| crystal | space group | method | remark | energy of mixing from RbAu and LiAu in the Pm-3m structure [meV/atom] |
|---|---|---|---|---|
| RbLi2Au3 | P-3m1 | r2SCAN+SOC | doubtful: the cell and its end members may not have kept one structure | 78.45 |
| Au3LiRb2 | P-3m1, trigonal | r2SCAN+SOC | doubtful: the cell and its end members may not have kept one structure | 28.15 |